DFT results

tetragonal chromium(II) fluoride [P42/mnm] (temperature: 300) was studied in HSE06 (remark: without scattering by spins), where its highest principal lattice thermal conductivity at room temperature from the Peierls–Boltzmann equation with the HSE06 hybrid functional equals 21.50 W/m-K, its κ_L,avg (300 K, isotopically pure, BTE, HSE06) equals 8.89 W/m-K, its κ_L along a at room temperature (HSE06, BTE) equals 2.55 W/m-K, its BTE-calculated LTC along the b axis at room temperature using HSE06 equals 2.55 W/m-K and its lattice part of the thermal conductivity parallel to c at room temperature (Boltzmann transport theory, HSE06 hybrid DFT) equals 21.50 W/m-K.
Within r2SCAN, triclinic N16W4Y7Zr [P-1] is found to have a maximum magnetic moment on an individual atom of 0.16 Bohr magnetons, a magnetic polarization J of 0.00 T and a ferromagnetic stabilization energy relative to the lowest competing magnetic order of -12.6 meV per magnetic atom.